First-principles data

- NiMn3 [Pm-3n, #223]: GGA-PBEsol theoretical bandgap 0.00 eV
- WCo4Rh4 [Cm]: r²SCAN DOS within ~0.2 eV of EF 1.025 states/eV per atom, spin polarisation of the electronic states near the Fermi level -44.59 %, highest spin magnetic moment among all atomic sites 1.926 μ_B
- FeYI [P-3m1, #164], on the lattice of YGaI: rev-vdW-DF2 DOS within ~0.2 eV of EF 0.418 states/eV per atom, spin polarisation of the electronic states near the Fermi level -64.42 %, highest spin magnetic moment among all atomic sites 1.427 μ_B
- Be3MgSe4 [P-43m, #215]: HSE volume 19.2 Å^3/atom
- Cu11Ir [P-62m, #189], +1.5% biaxial strain in the (11-20) plane: r²SCAN length of lattice vector a 4.456 Å, unit-cell parameter c 8.495 Å, ρ_calc 10.29 g/cc, avg. NN distance rNN 2.529 Å, d_min(Ir–first shell) 2.537 Å, longest Ir–neighbour distance in the first coordination sphere 2.618 Å
- Au7Ni2 [P-31m]: OFR2 DOS within ~0.2 eV of EF 0.627 states/eV per atom
- ZnCd5MgTe7 [R3m, #160]: PET-OMAD-S (machine-learned potential) shear modulus (VRH average) 13.57 GPa, E_Hill 36.60 GPa, C11 61.24 GPa, C12 30.10 GPa, C13 27.61 GPa, C33 68.26 GPa
- SrPtGa2Si [I4mm], at 7.5 GPa: HLE17 DOS within ~0.2 eV of EF 0.357 states/eV per atom
- gamma-MnS [P63mc], spins up-down-up-down: GGA-PBEsol avg. NN distance rNN 2.397 Å
- WTl4O5 [I4, #79]: AM05 (remark: doubtful) orientationally averaged effective hole mass (harmonic average) 0.816 m0
- C10H4Br2N4S4 [P21/c, #14], at 1 GPa: r2SCAN+D3(BJ) lowest zone-center optical phonon frequency (negative if imaginary) 35.56 cm^-1
- NiRbCsC2 [P-6m2, #187]: MS0 electron effective mass 0.35 m0
- Nb6V7 [R-3m]: SevenNet-0 (machine-learned potential) volume 15.8 Å^3/atom
- NaAgBaFeV2O8 [P3m1], +2% biaxial strain in the (0001) plane: GGA-PBEsol volume 12.9 Å^3/atom
- Ga5NiTaTi [P4/mmm, #123]: r²SCAN speed of sound (shear waves, polycrystal) 2.935 km/s, θD from the mean sound velocity 393.9 K
- CuAsSe4 [I41md]: AM05 (remark: doubtful: it includes the strain energy of another functional's geometry) E_form 0.19 eV atom⁻¹
- LiCN [Pnma, #62]: HSE06+BSE binding energy of the lowest Q = 0 exciton 3.450 eV, lowest dipole-allowed exciton energy 3.956 eV, 589 nm refractive index with excitonic contributions included 1.516
- Co6IrPt [P4/mmm]: r²SCAN DOS within ~0.2 eV of EF 0.739 states/eV per atom, spin polarisation of the electronic states near the Fermi level -62.49 %, highest spin magnetic moment among all atomic sites 2.055 μ_B
- TiVPtS6 [Cm], -3% biaxial strain in the (010) plane, other dimensions held: LDA net spin moment 0.10 μB/atom
- Al3CoW4 [Cm, #8]: HSE E_form -0.01 eV atom⁻¹
- Ni2Rh5Hf [I4/mmm, #139]: PET-OMat-S (machine-learned potential) lowest zone-center optical phonon frequency (negative if imaginary) 113.5 cm^-1
- Ag5Eu4Sr [P4/mmm, #123]: HSE theoretical bandgap 0.00 eV
- Pd2CuIn [P4/mmm]: MGGAC (remark: doubtful) ⟨vF⟩ 6.196 10⁵ m/s
- Zn8Pt [I4/mmm, #139]: HSE volume 14.5 Å^3/atom